Calculations on SrLaIr (space group P21/m, No. 11) with r2SCAN meta-GGA yield an incompressibility of 40 GPa.

With r2SCAN meta-GGA, we obtain for Y6Rh5Pd (space group Cmmm) a reflectance at a wavelength of 450 nm of 34 %, a reflectance at a wavelength of 550 nm of 43 %, a reflectance at a wavelength of 633 nm of 57 % and a reflectance at a wavelength of 650 nm of 59 %.

Calculations on Sc5Hf3 (space group Pmm2, No. 25) with r2SCAN meta-GGA yield a mean Bader basin volume V_Bader of Sc of 19.2 Å³ and a mean Bader basin volume V_Bader of Hf of 29.8 Å³.

Calculations on Y6SnSe3S2 (space group C2/m, No. 12) with r2SCAN meta-GGA yield a stiffness matrix element C11 of 173 GPa, a stiffness matrix element C12 of 26.7 GPa, a stiffness matrix element C13 of 31.6 GPa, a stiffness matrix element C22 of 136 GPa, a stiffness matrix element C23 of 72.3 GPa and a stiffness matrix element C33 of 132 GPa.